Computed values

ωB97M-V/SMD//B3LYP-D4 run on third transition state in the aqueous cleavage of the Si-Si bond of Si(OH)3-SiH2F (a cluster model of silicon) by water, 3 further explicit waters, in pure water, associative path; at this point: 3 H transfers finished: intrinsic atomic orbital partial charge on the central silicon atom = 1.94 e, leaving Si atom charge (IAO) = 0.45 e
ωB97M-V/SMD//B3LYP-D4 run on second intermediate in the aqueous cleavage of the Si-H bond of SiH(CH3)2-H (a cluster model of hydrogen-rich SiC or SiCO) by F⁻, 3 further explicit waters, etchant at 1 mol/L, associative path; at this point: with the bond broken and a new group on the center finished: intrinsic atomic orbital partial charge on the central silicon atom = 1.48 e, leaving H atom charge (IAO) = -0.64 e, Wiberg bond index of the newly formed Si–F bond = 0.59
ωB97M-V/SMD//B3LYP-D4 run on third intermediate of the F⁻ wet etch step cutting the Si-Ge bond of the SiGe cluster SiF3-Ge(SiH3)3, 3 further explicit waters, etchant at 1 mol/L, associative path; at this point: with the bond broken and a new group on the center finished: intrinsic atomic orbital partial charge on the central silicon atom = 2.08 e, leaving Ge atom charge (IAO) = -0.60 e, Wiberg bond index of the newly formed Si–O bond = 0.58
ωB97M-V/SMD//B3LYP-D4 run on the third transition state in the aqueous cleavage of the Si-Si bond of Si(OH)3-Si(SiH3)2GeH3 (a cluster model of SiGe) by HF2⁻, 3 further explicit waters, etchant at 1 mol/L, associative path; at this point: H transfer finished: intrinsic atomic orbital partial charge on the central silicon atom = 1.99 e, leaving Si atom charge (IAO) = -0.33 e
ωB97M-V/SMD//B3LYP-D4 run on fourth intermediate in the aqueous cleavage of the Si-Si bond of SiF3-SiH2OH (a cluster model of silicon) by HF2⁻, 3 further explicit waters, etchant at 1 mol/L, associative path; at this point: with the bond broken and a new group on the center finished: intrinsic atomic orbital partial charge on the central silicon atom = 2.01 e, leaving Si atom charge (IAO) = 0.16 e, Wiberg bond index of the newly formed Si–O bond = 0.40